Task: estimate the r2SCAN+rVV10 result for amorphous HfO2 with 6.7 OH per nm², after adsorbing 1.7 HCl per nm² (1.20 nm² cell) (remark: from a provisional projection; one patch of a glass that a learned potential made).
Answer: ⟨ICOHP⟩ of Cl–Hf bonds, added Cl bound to 1 Hf -3.93 eV and average covalent bond order ICOBI between Cl and Hf for newly added Cl bonded to 1 Hf 0.60